Task: estimate the r2SCAN on HSE06 geometries result for a H interstitial in alpha-Al₂O₃ (R3̄c) (spin-1/2 center with charge 0 and roughly S₆ symmetry) (remark: this charge is never the stable one).
Answer: total net spin on aluminum atoms 0.01 electrons, total net spin on hydrogen atoms 0.66 electrons and total net spin on oxygen atoms 0.33 electrons